Computed values

Crystal	Symmetry	Functional	Remark	Calculated band gap [eV]
NaGa3(N3)N3	Pmn21	HSE	-	3.3
trigonal GaInCu2O4	P-3m1, trigonal	HSE	-	1.9
hexagonal GdCsS2	P6_3/mmc, hexagonal	r2SCAN+rVV10	-	2.5
tetragonal WAuCuTe4	P-42c, tetragonal	HSE	-	0.8
orthorhombic SrB4S7	Pmn2_1, orthorhombic	r²SCAN	-	3.2
tetragonal ZnCdGe2As4	I-4, tetragonal	HSE	-	0.7
Ca6ZrO8	Fm-3m	r²SCAN	-	4.6
monoclinic PaErBa2O6	C2/m, monoclinic	HSE	4f levels left out	5.4
KNbTe2	R3m	HSE	-	1.0
orthorhombic Al2GaBO6	Pna2_1, orthorhombic	HSE	-	6.4
cubic PdLiNaH6	F-43m, cubic	HSE	-	3.5
cubic AgBa2P	Fm-3m, cubic	HSE	-	0.6
cubic Al2CuS4	Fd-3m, cubic	r²SCAN	-	0.0
Cd2Sn2Sb3As	C2	HSE06+D3	-	0.3
cubic TlKCs2F6	Fm-3m, cubic	HSE	-	5.9
cubic Ag7CuMg8Sb8	F-43m, cubic	HSE	-	0.0